Computed values

molybdenite (molybdenum disulphide) in #194, O substitutional on S paired with an O substitutional on S, 2H stacking, measured cell parameters, D3h configuration with net charge 0 | r2SCAN | mean distance from O to 3 Mo neighbours (for the other of the defect's two O): 2.060 Å | mean distance from O to 3 Mo neighbours (for one of the defect's two O): 2.060 Å | net spin moment: 0 μB